First-principles data

Task: estimate the r²SCAN result for GaAuSc4C2 (P-6m2, No. 187).
Answer: g(E_F) 0.50 per eV per atom

Task: estimate the r²SCAN result for Mn12Y11C18 (I-43m, No. 217).
Answer: g(E_F) 0.22 per eV per atom

Q: What does r2SCAN+rVV10 give for In2Ba6NF (Fm-3m, No. 225)?
A: The g(E_F) is 0.59 per eV per atom.

Q: What does r²SCAN give for Fe2Ta2Y (I4/mmm, No. 139)?
A: The g(E_F) is 0.46 per eV per atom.

Q: What does r²SCAN give for DyNiSb2 (P4/nmm)?
A: The g(E_F) is 0.55 per eV per atom.

Q: What does r²SCAN give for Ni2Mg2Ge (Immm, No. 71)?
A: The g(E_F) is 0.33 per eV per atom.

Task: estimate the r²SCAN result for Ga4Cu2RhSr (R-3m, No. 166).
Answer: g(E_F) 0.32 per eV per atom

Task: estimate the r²SCAN result for Mg2Ca3 (Fdd2, No. 43).
Answer: g(E_F) 0.90 per eV per atom